compound & method & valley offset ΔE from Γ to the lower of X and L [eV] \\
\hline
−1%-strained GaIn3As3Sb & HSE with spin-orbit coupling, exact exchange interpolated by composition & 0.535 \\
−1%-strained In4P3Sb & HSE with spin-orbit coupling, exact exchange interpolated by composition & 0.862 \\